DFT results

Ca<sub>6</sub>S<sub>2</sub>OCl<sub>6</sub> (No. 162) / HSE06+D3 / mean electron effective mass 0.75 electron masses
Pb<sub>4</sub>SnSSe<sub>4</sub> (No. 12) / optB88-vdW (remark: doubtful) / mean electron effective mass 0.12 electron masses
CuGa<sub>2</sub>AsTe<sub>2</sub> (No. 119) / DFT-r2SCAN / mean electron effective mass 0.04 electron masses
Li<sub>2</sub>RaGeTe<sub>2</sub>Se<sub>2</sub> (No. 42) / DFT-r2SCAN / mean electron effective mass 0.39 electron masses
Hf<sub>2</sub>SSe<sub>3</sub> (No. 31) / r²SCAN+D3(BJ) / mean electron effective mass 0.55 electron masses
In<sub>7</sub>GaSe<sub>8</sub> (No. 8), free-standing 2D crystal, number of layers: 1 / rVV10 / mean electron effective mass 0.17 electron masses
YAgTe<sub>2</sub> (No. 164) / DFT-PBEsol (remark: doubtful: the gap is so narrow that the bands may be inverted) / mean electron effective mass 0.33 electron masses
SiBiTe<sub>3</sub> (No. 162) / DFT (LDA) (remark: doubtful) / mean electron effective mass 0.11 electron masses
Ca<sub>2</sub>ZnCdAs<sub>2</sub> (No. 10) / DFT-PBEsol / mean electron effective mass 0.30 electron masses
Al5Ga3N4P4 (P1) / DFT-PBEsol (remark: doubtful: it relaxed to a cell whose proportions differ from the given one's by over 8%) / mean electron effective mass 0.45 electron masses
NaAlI<sub>4</sub> (No. 82) / MS1 / mean electron effective mass 0.51 electron masses
Cs4Bi2O5 (Cm) / optB88-vdW (remark: doubtful) / mean electron effective mass 1.15 electron masses
Li<sub>3</sub>PO<sub>4</sub> (No. 121) / DFT-HSE06 / mean electron effective mass 0.60 electron masses
Fr<sub>2</sub>Na<sub>3</sub>I<sub>5</sub> (No. 12) / DFT-PBEsol / mean electron effective mass 0.28 electron masses
SiCN<sub>2</sub> (No. 31) / DFT-PBEsol / mean electron effective mass 0.63 electron masses
ZrSn2S6 (P-31m) / rVV10 (remark: doubtful: the gap is so narrow that the bands may be inverted) / mean electron effective mass 0.46 electron masses